Calculated properties

the reaction Si2H6* → SiH3SiH2* + H* on Mo(110) precovered with 7.1 F per nm² (1.12 nm² cell) was studied in RPBE//rev-vdW-DF2 (remark: the layer rearranges into a higher form than its reference, and a lower one may exist; an adsorbate has partly split), where its reverse activation energy relative to the separately adsorbed products equals 0.22 eV.
Within optB88-vdW//rev-vdW-DF2, the step SiH$_{4}$* → SiH$_{3}$* + H* on EtCp-precovered NiSi(111) (Ni/Si termination, 1.9 EtCp nm⁻²) (lateral cell area: 1.54 nm²) (remark: the same calculation in rev-vdW-DF2 missed its lab check on clean surfaces' barriers; the saddle has no imaginary mode on a rigid slab) is found to have a reverse activation energy relative to the separately adsorbed products of 1.45 eV and an E$_{TS}$ relative to the gas-phase reactant of -0.09 eV.